Calculated properties

Fe7B3 (space group P63mc) was studied in r²SCAN, where its net magnetic moment equals 1.6 μB/atom. kaolinite Al2Si2O5(OH)4 was studied in r2SCAN+D4, where its net magnetic moment equals 0.0 μB/atom. PBr4 (space group Cm) was studied in r2SCAN+D4, where its net magnetic moment equals 0.0 μB/atom. CaMo2O4 (space group I-4m2) was studied in r²SCAN, where its net magnetic moment equals 0.0 μB/atom. Within r²SCAN, CuBeAs (space group P4/nmm, #129) is found to have a net magnetic moment of 0.0 μB/atom. TlSiTe2 (space group Pbam, #55) was studied in r²SCAN, where its net magnetic moment equals 0.0 μB/atom. TcCl2F2 (space group P-42_1m, #113) was studied in r²SCAN, where its net magnetic moment equals 0.0 μB/atom. AgTaO3 (space group R-3, #148) was studied in GGA-PBEsol, where its net magnetic moment equals 0.0 μB/atom.